When W migration by the vacancy mechanism in Ag in Fm-3m (on Ag's site, paired with a vacancy of Ag) is calculated with RPBE on r2SCAN geometries, the W magnetic moment in the lowest-energy configuration is 2.12 Bohr magnetons.